Calculated properties

polar orthorhombic Hf0.5Zr0.5O2 (space group 29) with cation-site B at 12.5% and compensating O vacancies on 3.12% of the O sublattice, fully relaxed, one Hf14Zr14B4O62 special quasirandom structure (SQS), single-domain, x_1 along the long axis and x_3 along P, with P referenced to fluorite by r²SCAN (remark: not checked against measurements) → piezo coefficient d33 -1.6 pm/V, piezo coefficient d31 -4.7 pm/V, piezo coefficient d32 -0.5 pm/V, piezo coefficient d15 -4.1 pm/V, piezo coefficient d24 4.4 pm/V, clamped-film piezoelectric coefficient d33,f along c -2.95 pm/V
(Ca, Sn)-codoped w-AlN with Ca on 4.17% and Sn on 4.17% of cation sites, single-domain, fully relaxed Al44Ca2Sn2N48 supercell, one special quasi-random structure by LDA (remark: the same calculation in r2SCAN+rVV10 missed its lab check) → piezo coefficient d33 7.0 pm/V, piezo coefficient d31 -2.9 pm/V, piezo coefficient d15 -3.7 pm/V, clamped-film piezoelectric coefficient d33,f along c 5.00 pm/V
polar Pca2₁ phase of HfO2 with 9.38 cat.% Ce, fully relaxed, one Hf29Ce3O64 special quasirandom structure (SQS), single-domain, x_1 along the long axis and x_3 along P, with P referenced to fluorite by HSE06 (remark: not checked against measurements) → piezo coefficient d33 -2.0 pm/V, piezo coefficient d31 -4.0 pm/V, piezo coefficient d32 -1.3 pm/V, piezo coefficient d15 -3.5 pm/V, piezo coefficient d24 5.9 pm/V, clamped-film piezoelectric coefficient d33,f along c -3.51 pm/V
(Li, Hf)-codoped w-GaN with Li on 4.17% and Hf on 8.33% of cation sites, single-domain, fully relaxed Ga42Hf4Li2N48 supercell, one special quasi-random structure by PBEsol (remark: the same calculation in r2SCAN+rVV10 missed its lab check) → piezo coefficient d33 4.4 pm/V, piezo coefficient d31 -2.1 pm/V, piezo coefficient d15 -3.5 pm/V, clamped-film piezoelectric coefficient d33,f along c 3.10 pm/V
(Ga, Y)-codoped w-AlN with Ga on 12.5% and Y on 12.5% of cation sites, single-domain, fully relaxed Al36Ga6Y6N48 supercell, one special quasi-random structure by HSE06 (remark: the same calculation in r2SCAN+rVV10 missed its lab check) → piezo coefficient d33 8.3 pm/V, piezo coefficient d31 -3.5 pm/V, piezo coefficient d15 -3.9 pm/V, clamped-film piezoelectric coefficient d33,f along c 5.54 pm/V
wurtzite Al0.67Sc0.33N with B on 8.33% of the cation sites, stress-free, one quasi-random Al28Sc16B4N48 cell, single domain by PBEsol (remark: the same calculation in r2SCAN+rVV10 missed its lab check) → piezo coefficient d33 27.7 pm/V, piezo coefficient d31 -9.8 pm/V, piezo coefficient d15 -2.7 pm/V, clamped-film piezoelectric coefficient d33,f along c 13.70 pm/V
wurtzite Al0.67Sc0.33N doped with Hf (6.25% of cation sites), charge-compensated by cation vacancies (2.08% of cation sites), single-domain, fully relaxed Al28Sc16Hf3N48 supercell, one special quasi-random structure by HSE06 (remark: the same calculation in r2SCAN+rVV10 missed its lab check) → piezo coefficient d33 28.0 pm/V, piezo coefficient d31 -9.8 pm/V, piezo coefficient d15 -1.8 pm/V, clamped-film piezoelectric coefficient d33,f along c 14.43 pm/V
polar orthorhombic ZrO2 (space group 29) with cation-site Be at 9.38% and compensating O vacancies on 4.69% of the O sublattice, fully relaxed, one Zr29Be3O61 special quasirandom structure (SQS), single-domain, x_1 along the long axis and x_3 along P, with P referenced to fluorite by HSE06 (remark: not checked against measurements; a more distorted form of the stress-free polar phase is lower) → piezo coefficient d33 0.8 pm/V, piezo coefficient d31 -1.1 pm/V, piezo coefficient d32 -1.1 pm/V, piezo coefficient d15 0.3 pm/V, piezo coefficient d24 8.4 pm/V, clamped-film piezoelectric coefficient d33,f along c 0.01 pm/V
Zn,W-codoped polar orthorhombic ZrO2 (Pca2₁) with 3.12% Zn and 3.12% W on the cation sites, fully relaxed, one Zr30ZnWO64 special quasirandom structure (SQS), single-domain, x_1 along the long axis and x_3 along P, with P referenced to fluorite by HSE06 (remark: not checked against measurements) → piezo coefficient d33 -2.0 pm/V, piezo coefficient d31 -9.1 pm/V, piezo coefficient d32 -2.6 pm/V, piezo coefficient d15 -6.1 pm/V, piezo coefficient d24 6.8 pm/V, clamped-film piezoelectric coefficient d33,f along c -4.61 pm/V
wurtzite GaN with Li on 8.33% of the cation sites and Si on 16.7% of the cation sites, stress-free, one quasi-random Ga36Si8Li4N48 cell, single domain by r2SCAN+rVV10 (remark: this method missed its lab check) → piezo coefficient d33 2.7 pm/V, piezo coefficient d31 -1.3 pm/V, piezo coefficient d15 -2.9 pm/V, clamped-film piezoelectric coefficient d33,f along c 2.08 pm/V
wurtzite AlN with B on 16.7% of the cation sites, with the dopants filling adjacent basal planes in turn, stress-free, Al40B8N48 cell, single domain by PBEsol (remark: the same calculation in r2SCAN+rVV10 missed its lab check) → piezo coefficient d33 6.0 pm/V, piezo coefficient d31 -2.3 pm/V, piezo coefficient d15 -3.4 pm/V, clamped-film piezoelectric coefficient d33,f along c 4.57 pm/V
polar orthorhombic ZrO2 (space group 29) with cation-site Lu at 6.25% and compensating O vacancies on 1.56% of the O sublattice, fully relaxed, one Zr30Lu2O63 special quasirandom structure (SQS), single-domain, x_1 along the long axis and x_3 along P, with P referenced to fluorite by r²SCAN (remark: not checked against measurements) → piezo coefficient d33 -1.5 pm/V, piezo coefficient d31 -2.7 pm/V, piezo coefficient d32 -3.0 pm/V, piezo coefficient d15 -3.1 pm/V, piezo coefficient d24 8.9 pm/V, clamped-film piezoelectric coefficient d33,f along c -3.29 pm/V